Calculated properties

## BiRb2KF6 (space group R3)
HISS results
remark: doubtful: it includes the strain energy of another functional's geometry
ΔH_mix relative to Rb3BiF6 (R3) and K3BiF6 (R3): 0.968 meV per atom